We ran MACE-MPA-0 (machine-learned potential) on Y$_3$Pt$_2$Ni [P4/mmm, #123] and found that its volume per atom is 21 A^3/atom.